Calculated properties

## Co₄NiSi₁₀ (space group C2/m, No. 12), +1.6% axial strain in the [001] direction
DFT-PBE results
maximum first-shell Si–neighbour separation r_max: 2.765 angstrom
mean ε_trans: -0.577 %